| Compound | Case | Method | Remark | Result |
|---|---|---|---|---|
| zinc blende ZnTe | H in an interstitial position, charge +1, C3v symmetry, local vibrational mode: the highest of 2, mainly a stretch of Te-H | r2SCAN meta-GGA | - | harmonic vibrational wavenumber 1940 1/cm; harmonic vibrational frequency (64-site supercell, single k-point) 1942 1/cm; ω_harm (defect H → D) 1377 1/cm |
| clean GaN(10-10) | C atom (in CH3Ga; bonded to 3 H and Ga) of reacted GaMe3 (split into CH3Ga (on Ga and N) and 2 × CH3 (on Ga)), surface concentration Γ = 1.01 nm⁻² | PBEsol ΔSCF on r²SCAN+rVV10 geometries | not checked against measurements; other products may be lower | C 1s binding energy shift with respect to C bound to 3 H and one Ga in gaseous trimethylgallium 0.14 eV |